With HISS, we obtain for a 2D form of SbS$_{2}$ in C2/m (1 layer) an ionization potential of 6.14 eV.